First-principles data

We ran DFT (r2SCAN) on BaSF (space group C2/m, monoclinic) and found that its κ$_{L}$ along the highest-κ direction at room temperature (r2SCAN, BTE) is 3.16 W m-1 K-1.
When Bi2Se2S (space group R-3m) is calculated with r²SCAN+rVV10, the κ$_{L}$ along the highest-κ direction at room temperature (r2SCAN, BTE) is 3.06 W m-1 K-1.